1. osmium monosilicide (Pm-3m, No. 221), freestanding 1.46 nm (110) film, at 300 K, for charge transport in the [1-10] direction in a slab of 7 atomic planes: DFT (r2SCAN) (remark: not checked against measurements) ballistic conductance per unit width 7.57 G₀/nm, area-specific ballistic conductance G_bal/A 0.403 ×10¹⁵ S/m², ballistic conductance per unit area normalised by its bulk value 0.882, conductivity relative to bulk at the same constant relaxation time 0.434